With r2SCAN+rVV10, we obtain for wurtzite Al0.75Sc0.25N with Y on 16.7% of the cation sites ((0001) film at 0% biaxial strain, one quasi-random Al28Sc12Y8N48 cell, uniform polarization reversal through the layered hexagonal structure) (remark: this method missed its lab check; real films switch at far lower fields) an ideal coercive field from the steepest point of the switching energy profile, forward of 22.2 MV/cm and an intrinsic E_c from the steepest slope of the path (backward) of 23.0 MV/cm. Calculations on As on Zr's site in monoclinic ZrO2 in P21/c (charge 0, spin 1/2, about C1 symmetry, nucleus: O with 1 As at 2.15 Å and 3 Zr at 2.18 to 2.33 Å, 2.15 Å from the atom with the most spin) with HSE06 (remark: this charge is never the stable one) yield an isotropic part of the ¹⁷O hyperfine tensor of -59.4 MHz, an A_dip(¹⁷O) (A∥ = A_iso + 2A_dip) of -28.2 MHz, a ¹⁷O C_Q of -3.92 MHz, a quadrupolar asymmetry parameter η_Q of 0.07, a spin density integrated over the atom's Voronoi cell of 0.176 electrons and a local s-channel spin population (PAW-sphere projection) of 0.008 electrons. With optB88-vdW//r2SCAN+rVV10, we obtain for the reaction [C2H5O]* + MoO2Cl2 → Cl* + [C2H5O]MoO2Cl at a full inhibitor layer of ethanol (bound by EtOH → C2H5O* + ½ H2; 6.7 per nm²) on clean TiN(100) surface (lateral cell area: 1.78 nm²) (remark: not checked against measurements; its electronic state is in doubt; the adsorbed precursor is ionized, so this holds only at about one per cell) an activation energy from the adsorbed state of 1.72 eV. Calculations on the gas-phase dissociation Ti(OiPr)2 → Ti(OiPr) + OiPr with ωB97M-V//ωB97X-D3(BJ) (remark: not checked against measurements; a ground state's spin is unsure) yield a bond dissociation energy (BDE) at 0 K of 4.96 eV.